Simulation summary

(101)-oriented alpha-cristobalite SiO2 with 4.9 Q3 Si-OH surface sites per nm², band of the torsion of OH bonded to Hf (one mode per cell) at the reacting site after the step O-Hf(OMe)3* + H2O → O-Hf(OH)(OMe)2* + MeOH (earlier: Hf(OMe)4 monomer binds at O-H and loses OMe as MeOH), computational cell 1.6 nm² in area | rev-vdW-DF2 (remark: not checked against measurements; the product may have lower forms; less sure, as it couples to atoms that were held) | IR intensity per cell with the field normal to the surface: 25 km/mol
gas-phase dissociative electron attachment e⁻ + GaMe(OSiMe3) → Ga(OSiMe3) + CH3⁻ | CCSD(T)//ωB97X-D3(BJ) (remark: not checked against measurements) | thermochemical threshold E_th(0 K): 0.70 eV
AlAs (F-43m) with C on 3.12% of the Al sites (6.8×10²⁰ cm⁻³), periodic array of neutral dopants, at the undoped r2SCAN lattice, no spin-orbit coupling | r2SCAN meta-GGA (remark: not checked against measurements) | theoretical average position of the spin-minority impurity-derived gap band with respect to the valence band top: 1.36 eV | theoretical E_min − E_V for the minority-spin impurity band in the band gap: 0.99 eV | theoretical top of the minority-spin in-gap impurity band relative to the VBM: 1.46 eV | occupancy of the minority-spin in-gap impurity band: 16 % | dopant (C) contribution to the spin-minority defect band in the gap: 23 % | total projected weight on C's neighbors of the in-gap impurity states in the minority spin channel: 39 %
gaseous SeO2F, name: fluorodioxoselenium | binary-encounter-Bethe (BEB) theory on G0W0 levels//ωB97X-D3(BJ) (remark: not checked against measurements) | total electron impact ionisation cross-section at 15 eV: 0.326 Å² | total electron impact ionisation cross-section at 20 eV: 1.55 Å² | total electron impact ionisation cross-section at 30 eV: 3.80 Å² | total electron impact ionisation cross-section at 50 eV: 6.12 Å² | total electron impact ionisation cross-section at 70 eV: 6.98 Å² | total electron impact ionisation cross-section at 100 eV: 7.25 Å²
ordered Hf0.5Zr0.5O2 (Pc, #7), N at the O position, on the O sublattice with 2 Hf and 2 Zr neighbours, average bond length 2.19 Å, total magnetization 0 μB for q = +5 and 1 μB for q = +4, in a metastable structure at q = +5 | HSE06 hybrid DFT (remark: it has rearranged away from the named sites; one charge is never the lowest (negative U); an unsure charge correction; a lower structure may be missing; the host itself traps this carrier about as well) | (+4/+5) thermodynamic transition level above the valence band edge: 0.33 eV | (+4/+5) thermodynamic transition level below the conduction band edge: 5.29 eV
surface reaction Al(CH3CH(CH2)CH3)(C5H5)* → Al(CH3CH(CH2)CH3)* + C5H5* on IrAl(110) (Al/Ir termination) | harmonic transition-state theory on rev-vdW-DF2 (remark: this method missed its lab check on barriers; an adsorbate's ring lies on the surface, and has nearly left its metal; the saddle is mainly another motion than the bond's breaking) | log10 of the forward rate constant in s⁻¹ at 200 °C: 5.5 | log10 of the forward rate constant in s⁻¹ at 300 °C: 7.0 | log10 of the forward rate constant in s⁻¹ at 400 °C: 8.0
h-boron nitride, complex formed by a N-on-B antisite defect and O at the N position, at the measured lattice, charge +1, Cs symmetry, atom: the defect's N, with 2 N as neighbours | r2SCAN meta-GGA | on-site force constant along the stiffest axis (all other atoms fixed): 49.2 eV/Å² | intermediate principal value of the onsite force-constant tensor Φ_ii (all other atoms clamped): 41.6 eV/Å² | smallest eigenvalue of the on-site force-constant matrix with all other atoms held fixed: 14.3 eV/Å²
the gas-phase abstraction Sc(Me-amd)3 + OH → Sc(CH3NC(CH3)NCH2)(Me-amd)2 + H2O, Me-amd: N,N'-dimethylacetamidinate | collision theory for hard spheres 5 Å across (remark: not checked against measurements; no saddle was found, and the real rate may be far lower) | upper limit to log₁₀ k at 100 °C (high-pressure limit, k in cm³ molecule⁻¹ s⁻¹): -9.3 | upper limit to log₁₀ k at 200 °C (high-pressure limit, k in cm³ molecule⁻¹ s⁻¹): -9.2 | upper limit to log₁₀ k at 300 °C (high-pressure limit, k in cm³ molecule⁻¹ s⁻¹): -9.2 | upper limit to log₁₀ k at 400 °C (high-pressure limit, k in cm³ molecule⁻¹ s⁻¹): -9.1
bimolecular oxidative-addition reaction between IrCl3(g) and SiH2Cl2(g) producing IrH(SiHCl2)Cl3(g) | PBE0-D3(BJ)//ωB97X-D3(BJ) (remark: the same calculation in ωB97M-V missed its lab check on transition metals' reaction enthalpies; a species has a lower, rearranged form; strong spin-orbit coupling is left out; a species is a high-lying triplet, not what would really form) | ΔH of reaction at 298 K: -116.6 kJ/mol
hydroxylated monoclinic HfO2(-111), with 2.3 terminal OH and 2.3 bridging OH per nm², reaction O-H* + CoCp2 → O-Co(C5H5)* + CpH (first ligand exchange), 1.31 nm² cell | RPBE//r2SCAN+rVV10 (remark: not checked against measurements; its electronic state is in doubt) | energy change on going from the separated reactants to the separated products: 1.27 eV | E_des of the gaseous product: -0.02 eV
amorphous Al2O3 on amorphous InGa3Zn2O8, O atom (bonded to 4 Al at 1.89 to 2.13 Å; 2.6 Å from the defect's centre; 1.9 Å into the amorphous Al2O3 from the interface) at an O vacancy (charge 0; 1.9 Å into the amorphous Al2O3 from the interface) in a stack | HSE06 ΔSCF (remark: atoms' shifts narrowly missed their lab check; one small model of the interface) | O 1s binding energy shift with respect to the same atom without the defect: 0.66 eV
otherwise bare GaSb(110), reaction SH* → S* + H* (decomposition of an adsorbed fragment; the group's H moves to a surface Sb atom that is three or more bonds from its site, and its S atom bonds to a surface Sb atom that is bonded to its site) at two bonded surface atoms (Ga-SH and Sb-H), slab model with a 1.58 nm² lateral cell | rev-vdW-DF2//r2SCAN+rVV10 (remark: r2SCAN+rVV10 missed its lab check on barriers) | forward activation energy: 1.62 eV | energy barrier of the reverse step: 0.10 eV
reaction of PtClF(CO)2 with HF to form PtF2(CO)2 and HCl in the gas phase | ωB97X-D3(BJ) | Pt-F distance (new bond, first product): 1.92 angstrom | Mayer bond order of the first product's new platinum–fluorine bond: 0.69 | Hirshfeld charge of Pt in the first product: 0.44 e | H-Cl distance (new bond, second product): 1.28 angstrom | H-Cl Mayer BO (bond formed, product 2): 0.99
non-crystalline In-Zn oxide of metal composition In:Zn = 1:3, O atom (bonded to 1 In and 3 Zn at 1.96 to 2.41 Å), quenched sample no. 6, free of defects | LAK on r2SCAN geometries (remark: such values missed their lab check; a learned potential made the glass) | electric quadrupole coupling constant C_Q of the O-17 nucleus: -3.50 MHz
one Se atom on free-standing graphene with a trivacancy | rev-vdW-DF2 on r2SCAN+rVV10 geometries (remark: r2SCAN+rVV10 missed the one such barrier measured; bonds of the sheet break open; only between two bound sites, not for getting free; assumes that the spin changes freely; partly strain, at r2SCAN+rVV10's lattice constant) | penetration barrier through the sheet from the landing site: 1.26 eV
TaN (Fm-3m), free-standing 0.44 nm thick (100) film, 2 atomic layers, 300 K, current along [011] | PBEsol on rescaled r2SCAN geometries (remark: not checked against measurements) | ballistic conductance per unit width: 10.4 G₀/nm | area-specific ballistic conductance G_bal/A: 1.85 ×10¹⁵ S/m² | (G_bal/A)/(G_bal/A)_bulk: 1.11 | σ/σ_bulk (same constant τ): 0.871
non-crystalline In-Zn oxide of metal composition In:Zn = 2:1, O atom (bonded to 1 In and 3 Zn; 2.77 Å from the defect) at interstitial H (charge +1; as a hydroxyl; nearest metals In at 2.6 Å, In at 2.6 Å, In at 2.7 Å, Zn at 2.8 Å and Zn at 2.9 Å) | r2SCAN meta-GGA (remark: not checked against measurements; a learned potential made the glass; without the cell's charged background, about 0.2 eV higher per unit of positive charge; with the core hole its sign may differ) | O 1s binding energy shift in the initial-state approximation, relative to the O mean in the pristine film: 0.57 eV | ΔE_B(O 1s, initial state) with respect to the same site in the defect-free cell: 0.12 eV
a-InGaZnO (In:Ga:Zn = 5:1:6), O atom (bonded to 2 In and 2 Zn; 3.67 Å from the defect) at an O vacancy holding one H (charge -1; as H on metal; the missing O was bonded to 2 In and 2 Zn; nearest metals Zn at 1.8 Å, In at 1.9 Å, In at 1.9 Å, Zn at 2.5 Å and Zn at 3.1 Å) | HSE06 on r2SCAN geometries (remark: such values missed their lab check; a learned potential made the glass; the structure isn't a minimum in HSE06; metals trap two of the electrons, and in HSE06 such forms are almost never as stable as charge +1) | electric quadrupole coupling constant C_Q of the O-17 nucleus: 3.11 MHz
fluorinated wurtzite ZnO(10-10) with 11.9 F per nm², Cl atom (in ClH2Si; bonded to Si) of reacted SiH2Cl2 (split into ClFH2Si (with F from the slab, with no bond to the surface) and Cl (on Zn)), at a coverage of 0.75/nm² | PBEsol ΔSCF on r2SCAN+rVV10 geometries (remark: its lab check passed, but had no case like this; the surface is metastable, as it has a lower form; other products may be lower) | binding energy E_b of the chlorine 2p3/2 level with respect to the vacuum level of the surface without adsorbates (calibrated to one measured line): 206.13 eV
the gas-phase ion-pair formation e⁻ + GeMe3(OSiH3) → GeMe3⁺ + SiH3O⁻ + e⁻ | CCSD(T)//ωB97X-D3(BJ) (remark: not checked against measurements) | thermochemical threshold E_th(0 K): 8.02 eV
wurtzite-phase GaN(0001) capacitor with NiO2-terminated LaNiO3(001) top and bottom electrodes shorted together, 8 cation planes thick, cubic perovskite LaNiO3 strained to fit the film, single domain, planes counted from the interface that the polarization points away from | r2SCAN+rVV10 (remark: not checked against measurements; an electrode reconstructed; an interface reacted) | out-of-plane polar cation–anion displacement in cation layer 1: 1.98 angstrom | out-of-plane polar cation–anion displacement in cation layer 2: 0.63 angstrom | out-of-plane polar cation–anion displacement in cation layer 3: 0.64 angstrom | out-of-plane polar cation–anion displacement in cation layer 4: 0.64 angstrom | out-of-plane polar cation–anion displacement in cation layer 5: 0.64 angstrom | out-of-plane polar cation–anion displacement in cation layer 6: 0.64 angstrom
As dangling bond (backed by two Ga and one In) with S in place of the As near the interface of Al2O3 on In0.5Ga0.5As(110), interface 1 (upper (110) face of In0.5Ga0.5As under Al2O3), 0.6 Å into In0.5Ga0.5As | r2SCAN meta-GGA (remark: one site in one model; shallow levels aren't counted) | charge state stable throughout the band gap of In0.5Ga0.5As: 0.00 e
(210) surface of brookite (Pbca) TiO2, long lattice axis a, μ_H2O of -1.0 eV relative to the gas-phase molecule's energy at 0 K, lowest termination found | r2SCAN+rVV10 (remark: this method missed its lab check) | surface energy per unit area: 0.84 J/m2
tungsten disilicide (WSi2) (I4/mmm, #139), Sc diffusion by exchange with a vacancy, substituting for W, as a complex with a vacant W site | optB86b-vdW on r2SCAN geometries (remark: the same calculation in r2SCAN missed its lab check; may not be converged with the cell's size; an upper bound) | activation energy of diffusion at a fixed vacancy concentration: 6.31 eV
hydroxylated α-Al2O3(0001) with a bridging OH density of 15.3 nm⁻², band of the bend of OH bonded to two Al and Hf (mixed with the bend of OH bonded to two Al; the lower in wavenumber of 2 such; 2 modes per cell) at the reacting site before the step O-H* + (O)2HfCl2* → (O)3HfCl* + HCl (earlier: HfCl4 binds at O-H and loses Cl as HCl, then the grafted group loses Cl as HCl to another O-H), computational cell 1.4 nm² in area | GGA-PBEsol (remark: such values missed their lab check in r2SCAN+rVV10) | intensity-weighted centroid of the harmonic frequencies: 760 1/cm
Ti (P63/mmc), free-standing 0.45 nm thick (10-11) film, 4 atomic layers, both faces Ti-terminated and cut 0.37 Å above the next layer, 300 K, current along [1-210] | PBEsol on rescaled r2SCAN geometries (remark: not checked against measurements; very sensitive to the Fermi level) | ballistic electrical conductance per unit width with a rigid -0.2 eV shift of the Fermi level: 2.07 G₀/nm | ballistic electrical conductance per unit width with a rigid -0.1 eV shift of the Fermi level: 1.20 G₀/nm | ballistic electrical conductance per unit width with a rigid +0.1 eV shift of the Fermi level: 3.04 G₀/nm | ballistic electrical conductance per unit width with a rigid +0.2 eV shift of the Fermi level: 5.77 G₀/nm
Ta5N6 (P63/mcm), Rh on Ta's site, the lowest of the inequivalent sites | optB86b-vdW on r2SCAN geometries (remark: not checked against measurements) | dissolution energy of Rh with elemental bulk Rh and Ta as reference states: 3.48 eV
OH-covered Si(111), one OH per surface Si, after OH→F exchange of 0.9 groups per nm², periodic surface cell, 1.15 nm² in area | r2SCAN+rVV10 | number of broken back bonds per cell: 0
a-InGaZnO (In:Ga:Zn = 1:2:1), O atom (bonded to 1 In and 2 Ga; 3.73 Å from the defect) at an O vacancy (charge +2; the missing O was bonded to 1 In and 2 Ga; nearest metals Ga at 2.1 Å, Ga at 2.3 Å, In at 3.2 Å, In at 3.4 Å and Ga at 3.5 Å) | r2SCAN meta-GGA (remark: not checked against measurements; a learned potential made the glass; the structure isn't a minimum in HSE06; includes a lasting rearrangement of the glass; without the cell's charged background, about 0.2 eV higher per unit of positive charge; with the core hole its sign may differ) | O 1s binding energy shift in the initial-state approximation, relative to the O mean in the pristine film: -0.35 eV | ΔE_B(O 1s, initial state) with respect to the same site in the defect-free cell: -0.05 eV
AlN with dual cation substitution by Ca (8.33%) and Zr (8.33%) in the layered-hexagonal (h-BN-type) phase, layers held planar, in-plane cell vectors of the wurtzite phase's (0001) plane scaled by +1% biaxial strain, one special quasi-random Al40Ca4Zr4N48 cell | r2SCAN+rVV10 | effective coordination number around Al: 3.6 | mean bond length at Al sites: 1.863 angstrom | effective coordination number around Ca: 4.7 | mean bond length at Ca sites: 2.181 angstrom | effective coordination number around Zr: 4.4 | mean bond length at Zr sites: 2.059 angstrom
hydroxylated monoclinic ZrO2(-111), with 4.5 bridging OH per nm², N atom (in C11H24HfN3; bonded to H, 2 C and Hf; donating an H bond to O) of reacted HfCp(NMe2)3 (turned into C11H24HfN3 (with H from the slab, on O)), coverage 0.75 per nm² | HSE06 ΔSCF on r2SCAN+rVV10 geometries (remark: not checked against measurements; other products may be lower) | core-level shift of N 1s, referenced to N bonded to 2 C and Hf in isolated HfCp(NMe2)3, mean of 3 such atoms: 1.11 eV
clean Ge(001)-(2×1) surface, band of the Ge-Si stretch of SiH2 bonded to C and Ge (one mode per cell) at the reacting site after the step SiH3CH3(g) → SiH2CH3* + H* (at the two atoms of one dimer (bare Ge and bare Ge)), computational cell 2.6 nm² in area | GGA-PBEsol (remark: not checked against measurements; the product may have lower forms; rough, from few k-points) | I_IR per cell (in-plane, x + y): 2.1 km/mol